Calculated properties

## Ti2AlC (P63/mmc), Li migration by the vacancy mechanism, on Al's site, paired with a vacancy of Al
r2SCAN results
remark: a structure wasn't relaxed in its final electronic state
lithium Bader net charge in the minimum-energy state: 0.83 e
local magnetic moment on Li in the most stable configuration: 0.14 μ_B
defect relaxation volume in the ground state: 2.7 Å³
minimum Li-Ti distance in the ground state: 2.88 Å
minimum Li-Al distance in the ground state: 2.95 Å